DFT results

* α-cesium antimony chloride (P321, No. 150), at 4 GPa: PBEsol CBM effective mass 0.39 m₀